Simulation summary

| compound | space group | functional | Fermi-level density of states [per eV per atom] |
|---|---|---|---|
| Tc5Si3 | I4/mcm | r²SCAN | 0.82 |
| La$_2$Pt$_3$CuGe$_4$ | P-4m2 | r²SCAN | 0.44 |
| Mg$_7$Ag$_5$In | Imm2 | r²SCAN | 0.24 |
| La$_2$C$_2$S | C2/c | r²SCAN | 0.30 |
| Nd2Ir3Ge5 | Ibam | r²SCAN | 0.35 |
| Ni$_2$Cu$_5$Ga | Pbam | r²SCAN | 0.27 |
| BaSrIn$_2$ | Pmm2 | r²SCAN | 0.46 |
| La2Rh | Pnma | r²SCAN | 0.80 |
| Ti$_6$AuSb$_2$ | P-62m | r²SCAN | 0.74 |
| Au$_{10}$Zn$_6$Ga | P-31m | r²SCAN | 0.27 |
| Y4Ga3Sn | Pmm2 | r²SCAN | 0.55 |
| CaYMg$_2$ | Fm-3m | r²SCAN | 0.77 |
| PtGaAl4 | I41/amd | r²SCAN | 0.23 |
| Sc$_5$Zn$_{24}$ | I-43m | r²SCAN | 0.30 |
| Y$_4$Ir$_7$Ga$_6$ | Im-3m | r²SCAN | 0.47 |
| MgIr$_2$Ga$_3$ | Cmmm | r²SCAN | 0.26 |
| Ti$_3$P$_2$ | Pnma | r²SCAN | 0.51 |
| Mg$_5$ZnSn$_4$ | P4/mmm | r²SCAN | 0.41 |
| YRuIn$_5$ | P4/mmm | r²SCAN | 0.38 |
| AuSnSb2 | Cmmm | r2SCAN+rVV10 | 0.44 |
| Ba2Pt6ZnP | R-3m | r²SCAN | 0.52 |
| MgZn2-type YbOs$_2$ | - | r²SCAN | 1.44 |
| Sr$_3$Rh$_4$Bi$_4$ | I-43m | r2SCAN+rVV10 | 0.42 |
| LaYCuZn | F-43m | r²SCAN | 0.66 |